DFT results

At the r²SCAN level, K₂O₆UZr (space group #225) shows a calculated least direct gap with spin-orbit coupling of 2.06 eV.
At the r2SCAN+rVV10 level, NH4SbCl6 (space group C2/c) shows a calculated least direct gap with spin-orbit coupling of 2.50 eV.
At the r2SCAN+rVV10 level, CsMg₄P₂Sb (space group #123) shows a calculated least direct gap with spin-orbit coupling of 1.34 eV.
According to r2SCAN+rVV10, KLuPo2 (space group P63/mmc) has a calculated least direct gap with spin-orbit coupling of 1.16 eV.